Calculated properties

We ran TASK on MoCo2Pt [I4/mmm, no. 139] (remark: doubtful) and found that its net magnetic moment μ is 0.47 μ_B/atom.
We ran SCAN0 on KMnVF6 [P312, no. 149] and found that its net magnetic moment μ is 0.78 μ_B/atom.
When NaLiCuF6 [P-31m, no. 162] is calculated with r²SCAN, the net magnetic moment μ is 0.07 μ_B/atom.
We ran BEEF-vdW on NbFe2Co8 [C2/m, no. 12] and found that its net magnetic moment μ is 1.32 μ_B/atom.
We ran v2-sregTM on BaMnAs [P4/nmm, no. 129] and found that its net magnetic moment μ is 0.63 μ_B/atom.
We ran GGA-PBEsol on Mo4Rh8Co3Ni [Cm] (+2% biaxial strain in the (010) plane) and found that its net magnetic moment μ is 0.12 μ_B/atom.
When Mn2CuGe [P4/mmm, no. 123] (spins up-up-down-down) is calculated with r²SCAN, the net magnetic moment μ is 0.00 μ_B/atom.
We ran HSE06 on NpNi2Sn2 [I4/mmm, no. 139] and found that its net magnetic moment μ is 0.00 μ_B/atom.
When HfVO4 [P-421m] (on the lattice of HfNbO4) is calculated with GGA-PBEsol, the net magnetic moment μ is 0.17 μ_B/atom.
When Mg2MnCl6 [C2/m, no. 12] (spins alternating (010) planes) is calculated with r2SCAN+rVV10, the net magnetic moment μ is 0.00 μ_B/atom.
We ran GGA-PBEsol on Co2AlSn [P4/mmm, no. 123] (P4/mmm order with 33% unlike pairs) and found that its net magnetic moment μ is 0.31 μ_B/atom.
We ran GGA-PBEsol on VGaF3 [Pm-3m, no. 221] and found that its net magnetic moment μ is 0.00 μ_B/atom.
When TiTaO4 [P2/c, no. 13] is calculated with HSE06, the net magnetic moment μ is 0.17 μ_B/atom.
When Ni4CoCu3O8 [R-3m, no. 166] is calculated with GGA-PBEsol (remark: doubtful), the net magnetic moment μ is 0.06 μ_B/atom.
When MnAc2O4 [I4/mmm, no. 139] is calculated with r²SCAN, the net magnetic moment μ is 0.68 μ_B/atom.
We ran LDA on Nb3VO8 [Pmmm, no. 47] and found that its net magnetic moment μ is 0.20 μ_B/atom.
When Zn2V3MnO8 [R-3m, no. 166] (+1.5% biaxial strain in the (0001) plane, other dimensions held) is calculated with r²SCAN, the net magnetic moment μ is 0.71 μ_B/atom.
We ran GGA-PBEsol on Y6FeBi2 [P-62m, no. 189] and found that its net magnetic moment μ is 0.05 μ_B/atom.
We ran r²SCAN on Mn2Mo3Pt2Ni3 [P4/mmm, no. 123] (-1% biaxial strain in the (110) plane) (remark: doubtful) and found that its net magnetic moment μ is 0.88 μ_B/atom.
We ran HSE06 on MnRu4Si3 [I4/mmm, no. 139] and found that its net magnetic moment μ is 0.00 μ_B/atom.
When Mn2FeCoC4 [I-4, no. 82] is calculated with LDA, the net magnetic moment μ is 0.12 μ_B/atom.
When SrFeBi2O6 [R3, no. 146] (spins up-up-down) is calculated with AM05, the net magnetic moment μ is 0.13 μ_B/atom.
When YMn2Co2 [I4/mmm] (-0.5% biaxial strain in the (110) plane) is calculated with r²SCAN (remark: doubtful), the net magnetic moment μ is 0.00 μ_B/atom.
We ran PBEsol+SOC on BaMn2Al2 [I4/mmm, no. 139] and found that its net magnetic moment μ is 0.00 μ_B/atom.